rhombohedral MnIr3O8 (space group R-3m), +2% uniaxial strain along [11-20]
functional: rev-vdW-DF2+SOC
density of states within about 0.4 eV of the Fermi energy: 0.586 states/eV per atom
maximum site-projected spin moment: 2.841 μB
max. abs. orbital moment on a single atom: 0.050 μB